Computed values

compound & space group & functional & spin-Hall conductivity (SHC) at the HSE06 level [ħ/e S/cm] & unconventional spin Hall conductivity (HSE06, spin polarisation along the spin flow) [ħ/e S/cm] \\
\hline
Bi$_3$OSe$_3$ & P6$_3$/m & HSE06, intrinsic part, bands filled at 300 K & 189 & 244 \\
zinc-blende GaSb & F-43m & HSE06, intrinsic part, bands filled at 300 K & 0 & 0 \\
1T-silicon ditelluride & P-3m1 & HSE06, intrinsic part, bands filled at 300 K & 95 & 57 \\
YTe$_2$ & P4/nmm & HSE06, intrinsic part, bands filled at 300 K & -26 & 64 \\
ZnSiSb$_2$ & I-42d & HSE06, intrinsic part, bands filled at 300 K & 2 & 0 \\
RhCuB & Fdd2 & HSE06, intrinsic part, bands filled at 300 K & 69 & 60 \\
CsCl-type TiBe & - & HSE06, intrinsic part, bands filled at 300 K & -107 & 0 \\
Sc3SbSe2 & C2/c & HSE06, intrinsic part, bands filled at 300 K & -52 & 47 \\